Simulation summary

Formula & Symmetry & Method & Rigidity modulus [GPa] & Young's modulus (Y) [GPa] \\
\hline
Cu3Nb2O8 & P-1 & DFT-PBEsol & 49 & 128 \\
IrSe2 & Pnma & DFT-r2SCAN & 64 & 161 \\